Cd₂HgMgSSe₃ [Pm, No. 6]
functional: LDA
hole effective mass mh* harmonically averaged over directions: 0.177 mₑ
mixing energy relative to Cd₃MgSSe₃ and Hg₃MgSSe₃ in the Pm structure: 3.041 meV per atom

AsAuRb₂ [Cmcm, No. 63]
functional: r2SCAN
hole effective mass mh* harmonically averaged over directions: 1.465 mₑ

Br₂LiRb [P4/nmm, No. 129]
functional: LDA
hole effective mass mh* harmonically averaged over directions: 0.727 mₑ

K3NaSe2 [P-4m2]
functional: MGGAC
remark: doubtful
hole effective mass mh* harmonically averaged over directions: 3.596 mₑ